Calculated properties

SiO₂ (amorphous, dried, strained and exposed Si, free OH: 1.4/nm²), surface O atom (bonded to 2 Si, and to Si of the adsorbate; 0.7 Å below the adsorbate-free surface's top heavy atom) beside intact adsorbed Si(nPr)(OMe)3, coverage 0.69 per nm² by HSE06 ΔSCF on r2SCAN+rVV10 geometries (remark: its lab check passed, but had no case like this; one small patch, and a learned potential made the glass; the surface is metastable, as it has a lower form) → O 1s core ionization energy (relative to the vacuum level of the surface with no adsorbate, calibrated using one experimental peak) 538.36 eV, O 1s binding energy shift relative to the substrate peak 0.20 eV
clean m-HfO₂(-111), surface O atom (bonded to 2 Hf, and to Hf of the adsorbate; level with the adsorbate-free surface's top heavy atom) beside the adsorbed product of the step Hf(NEtMe)4 → Hf(NEtMe)3* + NEtMe*, coverage 0.76 per nm² by PBEsol ΔSCF on r2SCAN+rVV10 geometries (remark: its lab check passed, but had no case like this; the product may have lower forms) → O 1s core ionization energy (relative to the vacuum level of the surface with no adsorbate, calibrated using one experimental peak) 535.56 eV, O 1s binding energy shift relative to the substrate peak -0.09 eV